Simulation summary

crystal	case	theory	distance between the Y and C atoms whose bond is broken in the reaction [angstrom]	MBO(Y–C) for the bond broken during the reaction	distance between the Al and H atoms whose bond is broken in the reaction [angstrom]	MBO(Al–H) for the bond broken during the reaction	Y-H internuclear distance for the bond formed in going from reactants to products [angstrom]	Y–H Mayer BO (bond made in the reaction)
intermediate of the gas-phase ligand exchange YCp3 + AlH3 → YHCp2 + AlH2Cp	singlet, with both the old and the new bonds	ωB97X-D3(BJ)	2.64	0.66	1.64	0.54	2.10	0.40